Q: What does r2SCAN meta-GGA give for BiCaLi in F-43m, #216?
A: The formation energy is -0.9 eV per atom.

Q: What does r2SCAN+rVV10 give for BiCs3S3 in P213, #198?
A: The formation energy is -1.2 eV per atom.

Q: What does r2SCAN+U give for CrIn2MnO7 in C2/m, #12?
A: The formation energy is -1.9 eV per atom.

Task: estimate the r2SCAN meta-GGA result for MnTaV in Amm2, #38.
Answer: formation energy -0.2 eV per atom

Task: estimate the r2SCAN meta-GGA result for Cd2Cu3Sn in P63/mmc, #194.
Answer: formation energy 0.1 eV per atom

Task: estimate the r2SCAN+U+rVV10 result for CrF6Pd in P-1, #2.
Answer: formation energy -2.2 eV per atom

Task: estimate the r2SCAN meta-GGA result for sodium triborate in P21, #4.
Answer: formation energy -2.5 eV per atom
In experiments on Na2B6O10 (phase not stated), the formation enthalpy is -4580.6 kJ/mol.

Q: What does DFT (PBE) give for BiVO4 in P21/m?
A: The formation energy is -1.9 eV per atom.

Q: What does r2SCAN+rVV10 give for C5H2NCl5 in P1?
A: The formation energy is -0.1 eV per atom.

Task: estimate the r2SCAN meta-GGA result for Cd2Sr in P6/mmm, #191.
Answer: formation energy -0.4 eV per atom

Task: estimate the r2SCAN meta-GGA result for CsFe2LiO4 in P21, #4.
Answer: formation energy -1.8 eV per atom

Task: estimate the r2SCAN meta-GGA result for CoHPSr in P4/nmm, #129.
Answer: formation energy -0.8 eV per atom